First-principles data

crystal & space group & system & method & remark & result \\
\hline
AgCuTl2Cl6 & I4/mmm & - & BLYP & - & D(E) averaged from about 0.4 eV below to about 0.4 eV above EF 0.234 states/eV per atom \\
Bi6TeO12 & R-3 & Ge incorporated on the Bi sublattice, doped with 8.33% germanium & r2SCAN+D3(BJ)-ATM & - & total spin moment per cell 1 μ_B; maximum site-projected spin moment 0.151 μ_B \\
Hf3Ti2In & Cmmm & (010) surface, 19.8 Å film & SOGGA & - & D(E) averaged from about 0.2 eV below to about 0.2 eV above EF 1.512 states/eV per atom \\
Si2CGe & Fmm2 & (100) surface, 12.2 Å film & BEEF-vdW & - & electron affinity 4.22 eV \\
Sc4ZrCu & P4/mmm & - & vdW-DF3-opt1 & - & D(E) averaged from about 0.4 eV below to about 0.4 eV above EF 1.335 states/eV per atom \\
Cs3H2F(001) slab & Immm & 13.0 Å thick film & r2SCAN+D3(BJ)-ATM & - & specific surface energy 0.27 J m-2 \\
Fe2Co3Pd3 & P3m1 & (11-20) surface, 5.3 Å film & HISS & doubtful: it includes the strain energy of another functional's geometry & specific surface energy 1.74 J m-2 \\
Sc7BCl12 & R-3 & Mg substituting for Sc (next to 6 Cl), 1 in 14 & HSE & - & D(E) averaged from about 0.4 eV below to about 0.4 eV above EF 0.346 states/eV per atom \\
V4Fe5Ga(110) slab & P4/mmm & 4.0 Å thick film & GGA-PBEsol & doubtful & magnetic moment per atom 0.22 Bohr magnetons per atom \\
VCdI4 & - & neutral V vacancy in a sheet, 36-atom cell & WC & - & work function 5.21 eV \\
Sc6IrSb2 & P31m & neutral Sb vacancy, 27-atom cell & GGA-PBEsol & - & D(E) averaged from about 0.4 eV below to about 0.4 eV above EF 1.153 states/eV per atom \\
ZrSn2Se6 & P-31m & two-dimensional crystal, 1 layer thick & HSE06+D3 & - & calculated band gap 1.11 eV \\
NaHF2 & Pnnm & Mg substituting for Na, 1 in 8 & r²SCAN & - & substitutional energy 1.96 eV \\
Zr2Ir6B(111) slab & Fm-3m & 9.3 Å thick film & r2SCAN+SOC & - & work function 5.22 eV \\
Cr2Pd2C & - & thin (10-11)-oriented layer, about 7 Å thick, orientation given in the ordered crystal's axes, with manganese in place of the outermost chromium & r²SCAN & - & magnetic moment per atom 1.07 Bohr magnetons per atom \\
Mg8Ru4AlIn3 & Imm2 & - & r²SCAN & - & D(E) averaged from about 0.4 eV below to about 0.4 eV above EF 0.520 states/eV per atom; Mg2RuIn–Mg2RuAl mixing energy (P63/mmc endmembers as reference) 6.948 meV per atom \\
Pd6Se7Cl & Pm & far pair & HSE & doubtful: it includes the strain energy of another functional's geometry & pairwise interaction energy ΔE_int (positive = repulsive) -0.019 eV \\
Ti2IrPdCu2Al2 & P-4m2 & Li incorporated on the Pd sublattice, substitution level 1/4 & GGA-PBEsol & - & D(E) averaged from about 0.4 eV below to about 0.4 eV above EF 0.551 states/eV per atom \\
thallium manganese trichloride(001) slab & Pnma & 21.7 Å thick film & r2SCAN+rVV10 & - & E_vac − E_VBM 5.96 eV \\
SrCaSb(100) slab & I4/mmm & 9.7 Å thick film & GGA-PBEsol & - & E_vac − E_VBM 2.65 eV \\
Rh2In5(100) slab & C2/m & 13.2 Å thick film & DFT-LDA & - & work function 4.39 eV \\
gersdorffite-Pca21 (nickel arsenide sulfide) & - & (100) surface, 11.2 Å thick film & GGA-PBEsol & - & work function 5.00 eV \\
SrOs2O6 & P-31m & - & SevenNet-l3i5 (machine-learned potential) & - & formation enthalpy -1.49 eV/atom \\
pyrite-type palladium diselenide & - & Sb incorporated on the Pd sublattice, substitution level 1/8 & HISS & - & D(E) averaged from about 0.4 eV below to about 0.4 eV above EF 0.392 states/eV per atom \\